Simulation summary

vdW-DF3-opt1 gives AuCaSrZn<sub>3</sub> (Cm, #8) (remark: doubtful: it includes the strain energy of another functional's geometry) a mixing energy relative to Ca<sub>2</sub>AuZn<sub>3</sub> and Sr<sub>2</sub>AuZn<sub>3</sub> in the Cm structure of 9.050 meV per atom.
PET-OMat-S (machine-learned potential) predicts that Sr3CaAu2Zn6 (Pm) (remark: doubtful: the cell and its end members may not have kept one structure) has a mixing energy relative to Ca<sub>2</sub>AuZn<sub>3</sub> and Sr<sub>2</sub>AuZn<sub>3</sub> in the Cm structure of 6.437 meV per atom.